DFT results

Within r2SCAN+rVV10, a shorted capacitor of polar (Pca21) ZrO2 (001) between B-ended TiB2(0001) electrodes (8 cation planes thick, AlB2-type TiB2 strained to fit the film, abrupt single-domain model, polarization counted from cubic fluorite) (remark: the same calculation in HSE06 missed its lab check) is found to have a Φ$_{n}$ (P pointing away from the interface) of 1.56 eV, an electron barrier height for polarization directed toward the interface of 2.23 eV, a hole barrier height for polarization directed away from the interface of 2.89 eV and an E$_{F}$ − E$_{V}$ at the interface that the polarisation points towards of 2.23 eV.

Within r2SCAN+rVV10, the reaction Si-CH3 + H2S → Si-SH + CH4 of one molecule with one Si-CH3 bond in porous organosilicate glass (SiCOH) with two methyl groups to three Si (modelled as Si27C18O45H54) (at one 1.84 Å bond picked for a low product, with the attacked Si bonded to 3 O and 1 C, and the leaving C to 3 H and 1 Si at angles of 109°, 111° and 113° to the bond) (remark: not checked against measurements; the glass is a bond-switching model) is found to have a ΔE(free molecule + empty glass → pre-reaction complex) of -0.36 eV.

Within r2SCAN+rVV10, W on Hf's site beside a vacancy of S in free-standing monolayer 1T-HfS2 (remark: depends on the cell's size; not checked against measurements) is found to have an association energy (isolated defects minus complex) for neutral pair from neutral constituents of 0.79 eV.

An I atom (bonded to 2 Ta of the surface) of reacted HI (split into I (on Ta) and H (on Ta)) on clean c-TaN(100) with a distorted structure (coverage = 0.65/nm2) was studied in RPBE ΔSCF on r2SCAN+rVV10 geometries (remark: its lab check passed, but had no case like this; the thin slab distorts; the surface is metastable, as it has a lower form; the slab is probably too thin, so it may be 0.4 eV off; other products may be lower), where its BE(I 3d5/2) relative to the Fermi edge with single-line experimental calibration equals 619.88 eV.

Within HSE06, the Mn-P pair (Mn$_{Ga}$–P$_{N}$) in wurtzite gallium mononitride (space group No. 186) (charge +2, spin 1, about C3v symmetry, nucleus: Ga with 4 N at 1.92 to 2.04 Å, 3.25 Å from the atom with the most spin, mean of 6 alike) (remark: the isotropic part lacks core polarization) is found to have a smallest-magnitude principal value of the ⁶⁹Ga hyperfine tensor of 26.3 MHz, an intermediate-magnitude principal value of the ⁶⁹Ga hyperfine tensor of 26.4 MHz and a principal value of A(⁶⁹Ga) with the greatest magnitude of 29.6 MHz.

Within PBEsol on HSE06 geometries, N on O's site next to interstitial Cu in α-Al2O3 (space group R-3c) (charge +1, spin 1/2, about C1 symmetry, nucleus: O with 4 Al at 1.92 to 2.09 Å and 1 Cu at 2.04 Å, 2.04 Å from the atom with the most spin, mean of 2 alike) is found to have an isotropic ¹⁷O hyperfine constant A$_{iso}$ of -14.9 MHz, a ¹⁷O anisotropic HFCC A$_{aniso}$ (A∥ = A$_{iso}$ + 2A_aniso) of -6.98 MHz, a ¹⁷O quadrupole coupling constant of 1.71 MHz and a net spin within the atom's Voronoi cell of 0.036 electrons.

Within TASK on r2SCAN+rVV10 geometries, a hexagonal wurtzite Al$_{0.67}$Sc$_{0.33}$N(0001) slab between the Ti-terminated (111) surfaces of two TiN electrodes shorted together (8 cation planes thick, ordered alloy with zigzag chains of the rarer cation, rock-salt TiN strained to fit the film, abrupt single-domain model, with 1 N removed and 1 O added for each outermost cation at its top interface, polarized away from the top interface) (remark: not checked against measurements; the electrode is strained by up to 5.6%) is found to have an out-of-plane electric field in the film (negative when opposite to the polarization) of 4.1 MV/cm.

the elementary step N$_{2}$O* → N$_{2}$* + O* on Rh(111) precovered with 1.9 cyclopentadienyl groups per nm² (A = 1.57 nm²) was studied in RPBE//rev-vdW-DF2 (remark: not checked against measurements), where its reaction energy with each species adsorbed separately equals -2.35 eV.

the reaction Ru(CH2CHCHCH2)(PhEt)* → Ru(cyclo[C(CHCH3)CHCHCHCHCH])(CH2CHCHCH2)* + H* on Ru(0001) precovered with 7.5 CO per nm² (1.59 nm² cell, PhEt: ethylbenzene) was studied in RPBE//rev-vdW-DF2, where its transition-state level on the energy profile, with the gas-phase reactant as zero equals 3.82 eV and its ΔΔE_TS (covered − clean, each vs. gas phase) equals 3.66 eV.

The Hf-Hf pair (Hf$_{La}$–Hf$_{La}$) in hexagonal lanthanum sesquioxide (ground-state configuration in each charge state) was studied in HSE06 (remark: depends on the cell's size; its two charges lie on unlike sites or axes; not checked against measurements), where its (+2/0) charge transition level above the VBM at -1.5% hydrostatic volume change equals 4.615 eV, its (+2/0) charge transition level above the VBM at +1.5% hydrostatic volume change equals 4.606 eV, its (+2/0) charge transition level above the VBM at -2% biaxial strain in the (001) plane equals 4.645 eV, its (+2/0) charge transition level above the VBM at +2% biaxial strain in the (001) plane equals 4.486 eV, its CTL (+2/0) from the valence band edge at -1% strain, [100] uniaxial loading, most favourable orientation equals 4.574 eV and its CTL (+2/0) from the valence band edge at +1% strain, [100] uniaxial loading, most favourable orientation equals 4.560 eV.

the reaction Al(CH3CH(CH2)CH3)3Cl* + Co(tmeda)Cl* → Co(CH3CH(CH2)CH3)(tmeda)Cl* + Al(CH3CH(CH2)CH3)2Cl* on Al/Co-terminated CoAl(110) (tmeda: tetramethylethylenediamine) was studied in harmonic transition-state theory on r2SCAN+rVV10//rev-vdW-DF2 (remark: the same calculation in rev-vdW-DF2 missed its lab check on barriers; the energy of spin polarization is rev-vdW-DF2's; may be too high, as its change with spin is borrowed; only an estimate, as no saddle converged; the slab's lower magnetic state isn't used), where its log10(k$_{f}$/s⁻¹) at 200 °C, per site at unit coverages equals -11.3, its log10(k$_{f}$/s⁻¹) at 300 °C, per site at unit coverages equals -7.1 and its log10(k$_{f}$/s⁻¹) at 400 °C, per site at unit coverages equals -4.2.

Within r²SCAN, an O atom (bonded to 2 In, 1 Ga and 1 Zn; 3.78 Å from the defect) at an O vacancy holding one H (charge +1; as H on metal; the missing O was bonded to 2 Ga; nearest metals Ga at 1.8 Å, Ga at 2.4 Å, Zn at 2.7 Å, Ga at 2.9 Å and Zn at 3.0 Å) in amorphous multicomponent oxide with In, Ga and Zn cations in a mole ratio of 1:4:1 (remark: not checked against measurements; a learned potential made the glass; without the cell's charged background, about 0.2 eV higher per unit of positive charge; with the core hole its sign may differ) is found to have an O 1s BE shift (initial state only) vs. mean O BE of the defect-free film of 0.60 eV and a defect-induced initial-state shift in the O 1s binding energy of the same atom of 0.08 eV.

Within r²SCAN, an O atom (bonded to 3 In and 1 Ga; 2.69 Å from the defect) at an O vacancy with one H 2.2 Å away (charge -1; as H on metal; the missing O was bonded to 4 In; the metals nearest to the vacant site are In at 1.8 Å, In at 2.0 Å, In at 2.4 Å, In at 2.6 Å and In at 3.7 Å) in amorphous In-Ga-Zn oxide (In:Ga:Zn = 3:1:1) (remark: such values missed their lab check; a learned potential made the glass; it may ionize in a larger cell; metals trap two of the electrons, and in HSE06 such forms are almost never as stable as charge +1) is found to have a ¹⁷O quadrupolar coupling constant C_Q of -3.33 MHz and an EFG asymmetry parameter η of 0.64.

Within HSE06-D3(BJ)//r2SCAN+rVV10, the etch reaction CoO(s) + 2 CF3COOH(g) → Co(CF3COO)2(g) + H2O(g) of bulk CoO (space group Fm-3m) (remark: only r2SCAN+rVV10 has a lab check's verdict) is found to have an overall reaction energy, normalised to the number of atoms removed of 1.00 eV.

Within rev-vdW-DF2//r2SCAN+rVV10, the etch step (*Si)(*SiF)2SiF + F2(g) → (*SiF)2SiF2 + *SiF (F2 breaking the Si-Si back bond) on F-Si(110) surface with each top Si atom singly terminated (in-plane cell area of 1.25 nm²) (remark: not checked against measurements) is found to have a product energy relative to the separated reactants of -7.00 eV.

heavily selenium-doped 3C-SiC (F-43m, doping concentration 1.5×10²¹ cm⁻³, 3.12% Si-site substitution) (ordered doping, neutral -43m-symmetry centers, lattice parameters constrained to those of the undoped r2SCAN crystal) was studied in r²SCAN (remark: not checked against measurements; another form is close in energy, and other methods may prefer it), where its spin-orbit correction to the Fermi energy measured from the conduction band minimum of the undoped host with rigid bands at the same electron density equals 0.000 eV.

Mg-W co-doped m-ZrO$_{2}$ (P21/c), 6.25 cat% Mg and 6.25 cat% W (stress-free, Zr$_{28}$Mg$_{2}$W$_{2}$O$_{64}$ SQS supercell, one configuration) was studied in PBEsol (remark: not checked against measurements), where its direction-averaged optical permittivity equals 5.37.

An O atom (of a hydroxyl; neighbours Ga at 1.92 Å (which has 4 O), In at 2.24 Å (5 O), In at 2.27 Å (6 O); H at 1.041 Å; 1.04 Å from the defect) at interstitial H (charge -1; as a hydroxyl; nearest metals Ga at 2.3 Å, Zn at 2.5 Å, In at 2.6 Å, In at 2.8 Å and Zn at 2.8 Å) in amorphous In-Ga-Zn oxide (In:Ga:Zn = 3:1:2) was studied in r2SCAN ΔSCF (remark: a learned potential made the glass; it may ionize in a larger cell; metals trap two of the electrons, and in HSE06 such forms are almost never as stable as charge +1; without the cell's charged background, about 0.2 eV higher per unit of positive charge), where its O 1s core-level binding energy shift relative to the O average in the defect-free film equals 1.06 eV.

The band of the Si-O stretch of OH bonded to Si (the higher in wavenumber of 2 such; 2 modes per cell) at the reacting site after the step O-H* + Hf(NEtMe)4 → O-Hf(NEtMe)3* + HNEtMe on a-SiO$_{2}$ (4.1 OH/nm²) (simulation cell of 1.5 nm²) was studied in r2SCAN+rVV10 (remark: such values missed their lab check in r2SCAN+rVV10; one small patch, and a learned potential made the glass; the product may have lower forms), where its lowest harmonic frequency in the band equals 971 cm^-1 and its harmonic wavenumber of the highest mode in the band equals 993 cm^-1.

Within rev-vdW-DF2, Zn/wurtzite ZnO(10-10) (single adatom, bare surface) (remark: the same calculation in r2SCAN+rVV10 missed its lab check on metal adatoms) is found to have an adatom adsorption energy, E$_{ads}$ = E(slab+atom) − E(slab) − E(atom) of -0.787 eV.

A Zn atom (neighbours O at 1.88, 1.99 and 2.00 Å; H at 1.68 Å; nearest metal Zn at 2.80 Å; 1.68 Å from the defect) at an O vacancy with two H 4.3 Å away (charge 0; as two H on metals; the missing O was bonded to 4 In; the metals nearest to the vacant site are In at 2.2 Å, In at 2.7 Å, In at 2.7 Å, In at 2.9 Å and Zn at 3.0 Å) in amorphous In-Zn mixed oxide with a molar In-to-Zn ratio of 1:2 was studied in LAK on r2SCAN geometries (remark: such values missed their lab check; a learned potential made the glass; includes a lasting rearrangement of the glass), where its nuclear quadrupole coupling constant C_Q of ⁶⁷Zn equals -10.7 MHz and its EFG asymmetry parameter η equals 0.88.

An In atom (neighbours O at 2.12, 2.15, 2.19, 2.21 and 2.38 Å; nearest metal In at 3.13 Å; 2.16 Å from the defect) at an O vacancy holding one H (charge 0; as H on metal; the missing O was bonded to 2 In and 1 Ga; nearest metals In at 1.7 Å, Ga at 2.0 Å, In at 2.2 Å, Zn at 3.8 Å and In at 3.9 Å) in amorphous multicomponent oxide with In, Ga and Zn cations in a mole ratio of 2:1:1 was studied in r²SCAN (remark: a learned potential made the glass; it may ionize in a larger cell; this form is never the stable one in HSE06), where its s-like net spin within the atom's PAW radius equals 0.063 electrons, its l = 1 projected spin population in the atom's PAW augmentation sphere equals 0.045 electrons and its d spin density integrated over the atom's PAW sphere equals 0.009 electrons.

Within r²SCAN, an In atom (bonded to 5 O and 1 H; to 6 O without the defect; 1.88 Å from the defect) at an O vacancy with two H 3.6 and 3.9 Å away (charge +2; as one H on metal and a hydroxyl; the missing O was bonded to 1 In and 3 Zn; the metals nearest to the vacant site are Zn at 1.7 Å, Zn at 2.2 Å, Zn at 2.2 Å, In at 2.5 Å and Zn at 3.0 Å) in amorphous multicomponent oxide with In, Ga and Zn cations in a mole ratio of 2:1:3 (remark: not checked against measurements; a learned potential made the glass; without the cell's charged background, about 0.2 eV higher per unit of positive charge; with the core hole its sign may differ) is found to have an In 1s BE shift (initial state only) vs. mean In BE of the defect-free film of 0.28 eV and a defect-induced initial-state shift in the In 1s binding energy of the same atom of 0.02 eV.

Within r²SCAN, F hopping between interstitial positions in HfB$_{2}$ (hafnium diboride) (space group No. 191) ((001) in-plane diffusion, highest-lying saddle configuration, fluorine neighboured by 2 Hf and 4 B) (remark: rough, from a coarse k-mesh) is found to have a V$_{rel}$ of 14.6 Å³.

A surface N atom (bonded to 4 Al; 0.1 Å below the adsorbate-free surface's top heavy atom) beside intact adsorbed W(CO)6 on clean AlN(10-10) (coverage = 1.08/nm2) was studied in r2SCAN on r2SCAN+rVV10 geometries (remark: at best metastable, as a reacted form is lower; a bond of the surface opens), where its ground-state Bader charge of N equals -2.39 e and its Bader charge of N with the core hole (hole charge included) equals -1.75 e.

Within r²SCAN, GaSb (F-43m) with 6.25% of the Ga atoms replaced by Ge (1.1×10²¹ cm⁻³) (without spin-orbit coupling, r2SCAN+rVV10 cell size and shape kept as before doping, periodically spaced neutral dopants) (remark: not checked against measurements; the Fermi level is uncertain; the sampled k-points may miss some valleys) is found to have a Fermi level relative to the conduction band minimum of 0.668 eV.

the reaction Si2Cl6* → 2 SiCl3* on Co/Si-terminated CoSi(100) precovered with 0.6 iPr-dad per nm² (1.56 nm² cell, iPr-dad: 1,4-diisopropyl-1,4-diazabutadiene) was studied in r2SCAN+rVV10//rev-vdW-DF2 (remark: the same calculation in rev-vdW-DF2 missed its lab check on clean surfaces' barriers; an adsorbed state may be short-lived; the saddle is mainly another motion than the bond's breaking; the slab's lower magnetic state isn't used; further bonds break past the saddle), where its barrier height from the adsorbed reactant to the transition state equals 0.28 eV.

Within TASK on r2SCAN+rVV10 geometries, a P4mm BaTiO$_{3}$(001) ferroelectric capacitor with SrO-terminated SrRuO$_{3}$(001) top and bottom electrodes in short circuit (17 cation planes thick, ending in TiO2, cubic perovskite SrRuO3 strained to fit the film, abrupt single-domain model, with Al in place of all the outermost cations at its top interface, polarized toward the top interface, reached by spontaneous reversal from the opposite polarity) (remark: not checked against measurements; sensitive to spin) is found to have a shift of the top interface's electron barrier from the stoichiometric interface's (with the stoichiometric capacitor polarized the opposite way) of 0.35 eV.

Within r2SCAN molecular dynamics, a recoiling Ga atom in GaSb (space group F-43m) (bonded to 4 Sb, 144-atom cell at 0 K, kicked about 3° off [-1-1-1], 68° from pointing at a bonded neighbour, on a line that passes 2.3 Å from the Sb atom 4.5 Å ahead, one trajectory after a recoil of 6.31 eV) is found to have a potential energy relative to the perfect crystal at 650.3 fs of 4.66 eV.

the reaction Cu(P(CH3)3)(Cp)* → Cu(P(CH3)3)* + (Cp)* on Al-terminated θ-CuAl2(001) precovered with 6.0 C2H5 per nm² (A = 1.83 nm²) was studied in harmonic transition-state theory on r2SCAN+rVV10//rev-vdW-DF2 (remark: the same calculation in rev-vdW-DF2 missed its lab check on clean surfaces' barriers; the surface itself rearranges; it may split as it lands; the saddle has no imaginary mode on a rigid slab; the layer rearranges into a higher form than its reference, and a lower one may exist; the search may have missed a lower arrangement of the layer; getting through the layer probably has a higher barrier; may be too fast, as any rise to the separated fragments isn't counted), where its log10 k$_{f}$(200 °C) in s⁻¹ equals -7.7, its log10 k$_{f}$(300 °C) in s⁻¹ equals -4.7 and its log10 k$_{f}$(400 °C) in s⁻¹ equals -2.6.

Cd on a lattice site (Cd$_{C}$) in C (carbon) (space group No. 227) (charge -1, spin 1/2, about C3v symmetry, nucleus: C with 4 C at 1.52 to 1.55 Å, 5.38 Å from the atom with the most spin, mean of 3 alike) was studied in HSE06, where its ¹³C hyperfine tensor eigenvalue with the smallest absolute value equals 7.96 MHz, its ¹³C hyperfine principal value A$_{2}$ (intermediate in magnitude) equals 8.11 MHz, its principal ¹³C hyperfine coupling constant of largest magnitude equals 11.8 MHz and its core contribution to A$_{iso}$(¹³C) equals -1.02 MHz.

gaseous Cu(acac)(C2Me2) (name: (acetylacetonato)(2-butyne)copper) was studied in ωB97X-D3(BJ), where its distance between the central Cu atom and a coordinating O atom equals 1.949 Å, its distance between the central Cu atom and a coordinating C atom equals 1.973 Å, its C2Me2-Cu-O angle equals 131 degrees and its oxygen–copper–oxygen angle equals 98 °.